| Crystal | Space group | Method | Neodymium 5d occupation number per atom | Centre of gravity of the occupied Nd 5d states with respect to the Fermi energy [eV] | Iridium 5d occupation number per atom | Centre of gravity of the occupied Ir 5d states with respect to the Fermi energy [eV] |
|---|---|---|---|---|---|---|
| Nd5Ir3 | P4/ncc | r²SCAN | 2.2 | -2.32 | 8.1 | -2.52 |